Computed values

amorphous InGaZnO4 (cooled at 270 K/ps), 11 O atoms (those within 4 Å of the defect) at interstitial H (charge -1; as H on metal; nearest metals Zn at 1.6 Å, In at 1.8 Å, Zn at 3.0 Å, Ga at 3.2 Å and In at 3.3 Å)
functional: r2SCAN
remark: not checked against measurements; a learned potential made the glass; usually not the lowest form at this charge; includes a lasting rearrangement of the glass; without the cell's charged background, about 0.2 eV higher per unit of positive charge
mean initial-state O 1s binding-energy shift (relative to the same atoms without the defect): -0.12 eV

BaZrO3 in its ilmenite form, no external stress
functional: HSE06 on r2SCAN+rVV10 geometries
remark: not checked against measurements; the ilmenite-type cell's phonons weren't tested
energy relative to the perovskite phase: 542.2 meV per formula unit